Simulation summary

formula, symmetry, case, theory, remark, result
InAl3AsSb3, Cm, -, HSE06@PBE, -, calculated Eg (direct) 0.907 eV
ScNbS4, I-4m2, at 3 GPa, RPBE, doubtful, density of electronic states g(E) within roughly 0.2 eV on either side of the Fermi level 0.173 states/eV per atom
HfGe2SiO8, Imm2, at 4 GPa, PET-OMat-S (machine-learned potential), -, volume 10 Å3/atom
ZrSnS4, P-3m1, -, DFT-LDA, without LO-TO splitting, highest phonon wavenumber at q = 0 (without LO–TO splitting) 360 cm⁻¹
YScSi2O7, C2/m, C2 order with 67% unlike pairs, GGA-PBEsol, -, calculated band-gap energy 4.5 eV
BaTiTe3, Pm, -, GGA-PBE, -, density 5.658 g cm⁻³; mean nearest-neighbour distance 2.855 Å; lattice parameter a 5.552 Å; unit-cell edge length b 5.387 Å; lattice parameter c 5.575 Å; angle between the a and c axes of the conventional cell 91.09 degrees
Sr3MnVO6, R-3c, -, r²SCAN, -, "calculated k-mesh bandgap (can be wider than the actual bandgap, values under 0.1 eV given as 0) 0.24 eV"
LaYAl2O6, P-3m1, -, GGA-PBE, -, reciprocal of the direction-averaged inverse hole effective mass 1.772 m₀; VRH shear modulus G 57.08 GPa; E_Hill 152.7 GPa; single-crystal elastic constant C11 187.8 GPa; single-crystal elastic constant C12 124.8 GPa
gallium mononitride, -, "(10-10) biaxial strain, ε = +2.4%", Tersoff (force field), -, strain energy per atom 14.71 meV/atom; ⟨σ∥⟩ (tension positive) 8.447 GPa
Au2GeS3, Fdd2, -, PBE0@PBE, -, calculated Eg (direct) 2.025 eV
TiNbCGe, R3m, -, MS2, -, density of electronic states g(E) within roughly 0.2 eV on either side of the Fermi level 0.557 states/eV per atom; mean Fermi velocity ⟨vF⟩ 4.428 10⁵ m/s
rhombohedral barium titanium oxide, -, "+2.4% (0001) biaxial strain, out-of-plane dimension fixed", rigid-ion Morse (force field), doubtful, frequency of the lowest Γ-point optical mode (negative values denote imaginary frequencies) 172.8 cm⁻¹